DFT results

crystal  system  method  remark  result
AlP:Sn (F-43m, N_Sn = 3.8×10²⁰ cm⁻³, 1.56% of Al sites)  periodic charge-neutral doping, pristine r2SCAN lattice constants, SOC not included  LAK on r²SCAN geometries  not checked against measurements  E_F − E_C (rigid-band approximation, undoped host at the same electron concentration) 0.214 eV; DOS at the Fermi level in the rigid-band approximation (undoped host, same electron density) 2.9e+21 per eV per cm³
a regular Si atom (as a self-trapping site) near the interface of SiO2 on Si3N4  2.4 Å into the amorphous Si3N4 from interface 1, at a site bonded to 4 N  HISS  one site in one model; shallow levels aren't counted  most stable defect charge state with the Fermi energy at the amorphous Si3N4 valence-band edge 0.00 e; stable defect charge for the Fermi level at the bottom of the conduction band of amorphous Si3N4 -2 e
non-crystalline Ni48Al12O40  quenched from the melt, started from a ferromagnetic spin configuration  PBEsol  its elements have begun to separate, so it may depend on the cell's size; a learned potential made the glass  closest Al···Al contact 2.64 angstrom; shortest Al–O distance 1.70 angstrom; shortest Al–Ni distance 2.45 angstrom; closest O···O contact 2.36 angstrom; shortest O–Ni distance 1.75 angstrom; closest Ni···Ni contact 2.23 angstrom
O-deficient, N-doped tetragonal Hf0.5Zr0.5O2 (P42/nmc) with 3.12% N on anion sites and 1.56% compensating vacancies on O sites  epitaxially strained to the (001) plane of the polar phase at 0% biaxial strain, in its own lowest-energy orientation, single Hf16Zr16O61N2 SQS  LDA  the same calculation in r2SCAN+rVV10 missed its lab check  energy difference from the polar Pca2_1 film, E − E_film(Pca2_1) 28.3 meV per formula unit
the gas-phase reaction MoH2Cp2 + Si(NH2)4 → MoH2(NH2)Cp + Si(NH2)3(cyclo[CHCHCHCHCH])  second reactant: a molecular model of an amino group; surface modeled: silicon nitride  r²SCAN-D4//ωB97X-D3(BJ)  not checked against measurements  enthalpy of reaction at 298 K 250.8 kJ/mol
a single Cu adatom on Ta(110) with Mn in a quarter of its top layer  -  PBEsol  the same calculation in r2SCAN+rVV10 missed its lab check on metal adatoms; the clean slab's structure differs between functionals; the added element's arrangement is assumed  adsorption energy referenced to the isolated gas-phase atom (negative if bound) -4.110 eV
reaction RuCp2* + H* → Ru(Cp)* + CpH* on Ru(10-15) precovered with 11.8 H per nm²  1.69 nm² surface supercell  harmonic transition-state theory on r²SCAN+rVV10//rev-vdW-DF2  the same calculation in rev-vdW-DF2 missed its lab check on clean surfaces' barriers; an adsorbate's ring lies on the surface, and has nearly left its metal; the barrier may be far too high, as the path may not begin at the reactant's lowest pose; the barrier may be too low, as DFT didn't follow the whole path; DFT didn't follow the whole path; may be too fast, as any rise to the separated fragments isn't counted  log10 of the forward rate constant in s⁻¹ at 200 °C, per site at unit coverages -5.2; log10 of the forward rate constant in s⁻¹ at 300 °C, per site at unit coverages -1.8; log10 of the forward rate constant in s⁻¹ at 400 °C, per site at unit coverages 0.5
adsorbed SiH3 on the silicon-terminated (110) surface of Mo3Si already bearing 3.7 N(CH3)2 per square nanometer  1.35 nm² surface supercell  optB88-vdW//rev-vdW-DF2  the same calculation in rev-vdW-DF2 missed its lab check on clean surfaces; the layer rearranges into a higher form than its reference, and a lower one may exist; the search may have missed a lower arrangement of the layer  formation energy relative to SiH4(g) and H2(g) -0.54 eV; ΔE_ads relative to the clean surface (positive = weaker adsorption) 0.44 eV